First-principles data

* amorphous HfO2 with 6.7 OH per nm², then modified (OH replaced by Cl: 1.7 per nm²), recoil ejection of Cl from the surface, kick along the outward normal to the Cl atom, which has 2 Cl-Hf bonds to the surface and lies 2.32 Å below the highest atom, 1.19 nm² cell at 0 K, one trajectory after a recoil of 6.859 eV: r2SCAN molecular dynamics (remark: a learned potential made the glass) height gained by the chlorine atom after 71.74 fs 3.52 Å